First-principles data

| Crystal | Case | Method | Remark | Adatom detachment energy (one atom, final state an isolated adatom) [eV] |
|---|---|---|---|---|
| Nb_4 supported on non-terminated Ge(100) with a p(2×2) buckled-dimer structure | lowest-energy structure found, unreacted with the surface | PBEsol | the same calculation in r2SCAN+rVV10 missed its lab check; may include a change of the surface itself; an atom lies within the surface; the program warned about an electronic state; the flat form isn't level | 1.01 |
| Zn_6/θ-TaN(0001):NH (1 ML, on the next N sites) | lowest-energy structure found, unreacted with the surface | RPBE | the same calculation in r2SCAN+rVV10 missed its lab check; a larger cell may hold a lower, longer shape; an idealized termination | 0.11 |